We ran LAK on tetragonal lithium lutetium fluoride and found that its mean atomic volume is 11.6 A^3/atom.